| compound | space group | method | κL along a at 300 K (HSE06, BTE) [W/m·K] | lattice thermal conductivity along the b axis at 300 K from the Boltzmann transport equation with HSE06 [W/m·K] | κL along c at 300 K (HSE06, phonon BTE) [W/m·K] | phonon MFP at 50% of cumulative κL at 300 K from the HSE06 Boltzmann transport equation [nm] | isotropic average of κl at 300 K in the absence of isotopic disorder (HSE06 Boltzmann transport calculation) [W/m·K] | Γ_4ph/Γ_total of heat-carrying modes (300 K, BTE, HSE06) [%] |
|---|---|---|---|---|---|---|---|---|
| wolframite-type scandium niobate | #13 | DFT-HSE06 | 8.80 | 5.90 | 10.81 | 24.1 | 8.51 | 3.9 |
| Ca₃TaN₃ | #63 | DFT-HSE06 | 4.57 | 5.42 | 6.36 | 32.4 | 5.47 | 9.6 |